DFT results

At the r2SCAN on HSE06 geometries level, Tc on C's site in C (Fd-3m) (charge 0, spin 1/2, about D2d symmetry, nucleus: C with 4 C at 1.52 to 1.54 Å, 5.06 Å from the atom with the most spin, mean of 4 alike) (remark: in a test radical the isotropic part was over 25% off the all-electron value) shows a carbon-13 contact hyperfine coupling of 2.35 MHz and an anisotropic ¹³C HFC A_aniso (A∥ = A_iso + 2A_aniso) of 0.26 MHz.
At the DD-PBE0 on HSE06 geometries level, B on C's site next to Sc on Si's site in 4H-SiC (P63mc) (4H polytype, charge -1, spin 1/2, on the hexagonal site of C and the quasi-cubic site of Si, about Cs symmetry, nucleus: C with 4 Si at 1.86 to 1.90 Å, 2.82 Å from the atom with the most spin, mean of 2 alike) shows a carbon-13 contact hyperfine coupling of 23.8 MHz, an anisotropic ¹³C HFC A_aniso (A∥ = A_iso + 2A_aniso) of 4.41 MHz and a Voronoi atomic spin population ρ of 0.044 electrons.